DFT results

rock-salt CsF (Fm-3m), +0.8% uniaxial strain along [001] by r²SCAN => electron effective mass 0.42 m0